DFT results

r²SCAN with hybrid band edges run on La₂Si₂O₇ on top of InAlAs₂ (remark: a learned potential made the glass; this method failed its lab check) finished: conduction band offset (insulator relative to the semiconductor) = 2.53 eV, valence band offset (hole barrier) = 2.861 eV
r²SCAN run on HfSi on Si(001), with segregated Mg finished: interfacial energy γ = 1.73 J m⁻²
r²SCAN+rVV10 with HSE06 band edges run on monolayer GeS on Nb2CS2 (remark: this method failed a lab check: a barrier's change between two contacts, against spectra) finished: Ec − EF at the interface = 2.129 eV, EF − Ev at the interface = 0.271 eV
dielectric-dependent PBE0 run on Sr₀.₇Si₀.₃O₁.₃ on top of GaN (remark: a learned potential made the glass) finished: calculated insulator bandgap Eg = 5.765 eV
r²SCAN+rVV10 run on Pm3̄m TbMg(100) on I4̄2d AgAlS₂(101) (remark: this method failed a lab check: work of separation) finished: work of separation per unit area = 2.61 J m⁻²
r²SCAN with HSE06 band edges run on Zn in contact with CdTe(110) (remark: this method failed a lab check: a barrier's change between two contacts on one III–V crystal; this method failed a lab check: a barrier's change between two nitrides or other such compounds on Si or Ge) finished: Ec − EF at the interface = 0.36 eV, EF − Ev at the interface = 0.89 eV
r²SCAN+rVV10 with HSE06 band edges run on P6₃/mmc WS₂(0001) deposited on P6₃/mmc MoSe₂(0001) finished: valence band discontinuity ΔEv (positive if higher in the film) = -0.26 eV, conduction band discontinuity ΔEc (positive if higher in the film) = -0.15 eV
r²SCAN with HSE06 band edges run on ZrSi₂ in contact with 3C-SiC(100) (remark: this method failed its lab check) finished: Ec − EF at the interface = 0.47 eV, EF − Ev at the interface = 1.75 eV
r²SCAN with HSE06 band edges run on Mo₃Si in contact with GaP(110) (remark: this method failed a lab check: a barrier's change between two contacts on one III–V crystal; this method failed a lab check: a barrier's change between two nitrides or other such compounds on Si or Ge) finished: Ec − EF at the interface = 1.14 eV, EF − Ev at the interface = 1.10 eV
r²SCAN+rVV10 run on Pnma Sb₂S₃(100) on Fm3̄m BaF₂(111) finished: work of separation per unit area = 0.24 J m⁻², minimum distance across the interface d_min = 2.59 Å, interface dipole = 0.23 eV
r²SCAN+rVV10 run on Fd3̄m MgRh₂O₄(111) on I4₁/amd GdVO₄(110) finished: work of separation per unit area = 1.45 J m⁻², minimum distance across the interface d_min = 1.95 Å, interface dipole = -1.03 eV
a dielectric-dependent hybrid+SOC run on interface of BaTiO₃ with SrTiO₃ (substrate: SrTiO₃(001)) finished: valence band discontinuity ΔEv (positive if higher in the first layer) = 0.069 eV, calculated band gap Eg of the first layer = 3.203 eV, calculated band gap Eg of the second layer = 3.447 eV; vs measured: the interface of SrTiO3 with BaTiO3: valence band offset 0 eV (in size)